Simulation summary

With DFT-PBEsol, we obtain for Al₄AsGa₄N₇ [Cm, no. 8] a formation energy of -0.73 eV/atom.
Calculations on Al₂C₂Hf₃Nb [P3m1, no. 156] with DFT-HSE06 yield a density of states within about 0.4 eV of the Fermi level of 0.247 states/eV per atom.
Calculations on HfO₁₂Sn₃Zn₄ [P1̄, no. 2] with DFT-HSE06 (remark: doubtful: it includes the strain energy of another functional's geometry) yield an energy of mixing from ZnHfO3 and ZnSnO3 in the Pnma structure of -0.674 meV/atom.
Calculations on FeGeY [I4/mmm, no. 139] with DFT-HSE06 (remark: doubtful: it includes the strain energy of another functional's geometry) yield a formation energy of -0.39 eV/atom.